Simulation summary

Formula & Space group & System & Theory & Remark & Formation energy E$_f$ [eV] \\
\hline
Cu$_3$KO$_2$ & R$\bar{3}$m, No. 166 & neutral V$_{O}$, 24-atom supercell, referenced to the pure elements & MACE-MPA-0 (machine-learned potential) & - & 3.5 \\
MoN & P6$_3$/mmc, No. 194 & neutral V$_{Mo}$ (site 1 of 2), Mo-rich environment, 32 atoms per supercell & PET-OMat-S (machine-learned potential) & - & 0.7 \\
AgRbF$_3$ & Pm$\bar{3}$m, No. 221 & neutral V$_{Rb}$, 35-atom supercell, referenced to the pure elements & LDA & - & 4.7 \\
Zn2Hg2S3Se & Pmm2 & neutral Se vacancy, 32-atom cell, from the pure elements & PBE & - & 1.5 \\
Ge$_2$SSe$_3$ & - & neutral V$_{Se}$ (site 3 of 3) in a sheet, 36-atom supercell, referenced to the pure elements & r2SCAN & doubtful: it includes the strain energy of another functional's geometry & 0.2 \\
niningerite (MgS) & - & neutral Li$_{i}$, S-rich environment, 32 atoms per supercell & MACE-MPA-0 (machine-learned potential) & - & 0.9 \\
In2Ga2PAs3 & R3m & neutral As-on-In antisite (next to 4 As), 32-atom cell, from the pure elements & MACE-MPA-0 (machine-learned potential) & - & 1.2 \\
ZnCdS$_2$ & P$\bar{4}$m2, No. 115 & neutral V$_{S}$, 32-atom supercell, referenced to the pure elements & PET-OMat-S (machine-learned potential) & - & 2.6 \\
ZrNi5 & F-43m & neutral Ni vacancy (6-fold site), 24-atom cell, Zr-rich & PBE & doubtful & 1.2 \\
Hf3ZrO8 & Amm2 & neutral Hf vacancy (site 2 of 2), 24-atom cell, from the pure elements & r2SCAN & doubtful: it includes the strain energy of another functional's geometry & 17.1 \\
GaAlSb2 & R3m & neutral Ga-on-Al antisite, 28-atom cell, from the pure elements & MACE-MPA-0 (machine-learned potential) & - & 0.0 \\
NiSbSe & P213 & neutral Sb vacancy, 24-atom cell, from the pure elements & r2SCAN & - & 1.6 \\